CdI2-type TiCl2 (P-3m1): theory against experiment

Lattice constant c
- calculated, r²SCAN+D3: 5.881 Å
- calculated, optB88-vdW: 6.076 Å
- calculated, PBE: 7.099 Å
- calculated, HSE06: 6.765 Å
- calculated, MS2: 6.29 Å
- calculated, BEEF-vdW: 6.219 Å
- calculated, r²SCANh: 6.097 Å
- calculated, LDA: 6.192 Å
- calculated, r²SCAN0: 6.075 Å
- calculated, vdW-DF-cx: 6.347 Å
- calculated, PBE0: 6.742 Å
- calculated, r2SCAN: 6.131 Å
- calculated, optB86b-vdW: 6.203 Å
- calculated, PBEsol: 6.795 Å
- expt.: 5.87 Å (CdI2 type)
- expt.: 5.875 Å
- expt.: 5.88 Å (CdI2 type (C6))

Néel temperature
- calculated, r²SCAN+U+rVV10: 19 K
- expt.: 103.15 K